Simulation summary

| Compound | Symmetry | System | Functional | Remark | Isotropic ¹⁷⁷Hf hyperfine coupling a [MHz] | Axial ¹⁷⁷Hf hyperfine coupling b (A∥ = a + 2b) [MHz] |
|---|---|---|---|---|---|---|
| monoclinic hafnium dioxide | P21/c | S replacing O complexed with W replacing Hf, charge +1, spin 1/2, on the O site with 4 Hf at a mean 2.20 Å, about C1 symmetry, nucleus: Hf with 6 O at 2.00 to 2.36 Å and 1 S at 2.48 Å, 3.77 Å from the atom with the most spin | PBEsol on HSE06 geometries | hardly checked against measurements for such a metal; the isotropic part lacks core polarization | 16.9 | 0.97 |